Calculated properties

With DFT (PBEsol), we obtain for a (001) superlattice composed of the perovskites SrTiO3 and BaZrO3 (1 and 1 cation planes in turn, stress-free, space group Pc, pseudocubic axes a ≤ b, single domain at 0 K and fixed strain) (remark: the same calculation in r2SCAN+rVV10 missed its lab check; the cell is polar, so this may be a frozen ferroelectric's response; omits the quantum motion that keeps real SrTiO3 non-polar) a mean static permittivity of 44.4, a static permittivity normal to the layers of 53.6, a static permittivity along a of 39.7, a static permittivity along b of 39.7 and a static permittivity along c of 53.6.
With r2SCAN+rVV10, we obtain for P21/c ZrO2 (coherent with the (111) plane of the polar phase at +2% biaxial strain, in its own most stable orientation) (remark: not checked against measurements) a mean static permittivity (at fixed strain) of 21.3, a static permittivity normal to the film (at fixed strain, with its long axis at about 55° to the film's normal, its twofold axis at about 55° to the film's normal and the normal within its obtuse angle) of 22.0, a mean optical permittivity of 5.04, a lowest principal static permittivity (at fixed strain) of 18.1, a middle principal static permittivity (at fixed strain) of 22.4 and a highest principal static permittivity (at fixed strain) of 23.4.
With DFT-LDA, we obtain for anatase TiO2 with 2 Ga for Ti and 1 Mo for Ti in 8 formula units (lowest arrangement found, stress-free, space group Cm, the ideal anatase cell's axes a ≤ b, single domain at 0 K and fixed strain) (remark: the same calculation in r2SCAN+rVV10 missed its lab check) a mean static permittivity of 31.8, a static permittivity along a of 36.6, a static permittivity along b of 37.0 and a static permittivity along c of 21.7.
With DFT (r2SCAN), we obtain for titanium-doped HfO2, monoclinic P21/c polymorph, 6.25% cation-site doping (film constrained in plane to the (001) net of the polar phase, biaxially strained by -3%, own lowest-energy orientation, alloy modeled by one Hf30Ti2O64 SQS) (remark: not checked against measurements) a mean static permittivity (at fixed strain) of 17.8, a static permittivity normal to the film (at fixed strain, with its long axis along the film's normal and its twofold axis in the film's plane) of 15.2, a mean optical permittivity of 4.72, a lowest principal static permittivity (at fixed strain) of 14.6, a middle principal static permittivity (at fixed strain) of 18.8 and a highest principal static permittivity (at fixed strain) of 19.9.
Calculations on ZrO2 in the tetragonal P42/nmc structure with Er replacing 6.25% of the cations, charge-balanced by vacancies on 1.56% of the O sites (film constrained in plane to the (111) net of the polar phase, biaxially strained by +2%, own lowest-energy orientation, alloy modeled by one Zr30Er2O63 SQS) with DFT (PBEsol) (remark: the same calculation in r2SCAN+rVV10 missed its lab check; the tetragonal cell is distorted, and is tetragonal only on average) yield a mean static permittivity (at fixed strain) of 37.5, a static permittivity normal to the film (at fixed strain, with its fourfold axis at about 55° to the film's normal) of 28.5, a lowest principal static permittivity (at fixed strain) of 21.9, a middle principal static permittivity (at fixed strain) of 34.4 and a highest principal static permittivity (at fixed strain) of 56.4.
Calculations on rutile TiO2 with 2 Al for Ti and 2 Ta for Ti in 8 formula units (lowest arrangement found, stress-free, space group Imma, the ideal rutile cell's axes a ≤ b, single domain at 0 K and fixed strain) with DFT (PBEsol) (remark: the same calculation in r2SCAN+rVV10 missed its lab check; undoped rutile TiO2 comes out much too soft) yield a mean static permittivity of 71.2, a static permittivity along a of 48.1, a static permittivity along b of 48.1 and a static permittivity along c of 118.
With DFT (PBEsol), we obtain for an anatase TiO2 supercell of 8 formula units with 2 Ti replaced by Al and 1 O vacancy (lowest arrangement found, (001) film at +2% biaxial strain, space group P-1, the ideal anatase cell's axes a ≤ b, single domain at 0 K and fixed strain) (remark: the same calculation in r2SCAN+rVV10 missed its lab check) a mean static permittivity of 17.8, a static permittivity normal to the film of 16.3, a static permittivity along a of 17.1, a static permittivity along b of 19.6 and a static permittivity along c of 16.6.
Calculations on rutile-type TiO2 with 2 substitutional La on the Ti sublattice and 1 vacancy on the O sublattice per 12-formula-unit cell (lowest in energy of the configurations sampled, zero-stress P1 structure, undistorted rutile axes a ≤ b, monodomain at 0 K with strain held fixed) with r2SCAN+rVV10 with PBEsol's Born charges and ε∞ (remark: this method missed its lab check; the rutile cell is probably only metastable; the rutile cell is partly reconstructed; the rutile cell can't hold a distortion that may lower it; the cell is polar, so this may be a frozen ferroelectric's response; undoped rutile TiO2 comes out much too soft) yield a mean static permittivity of 50.0, a static permittivity along a of 43.9, a static permittivity along b of 64.5 and a static permittivity along c of 41.6.